Calculations on Cd<sub>2</sub>GaNi<sub>3</sub> [P4/mmm] with r²SCAN yield a density of states within about 0.2 eV of the Fermi level of 0.501 states/eV per atom. Calculations on InGaAl2P4 [Pmm2] with GGA-PBEsol yield a lattice constant a of 3.928 Å, a lattice constant b of 7.881 Å, a lattice constant c of 5.549 Å, a density of 3.503 g/cm³ and a mean distance to the nearest neighbour of 2.382 Å.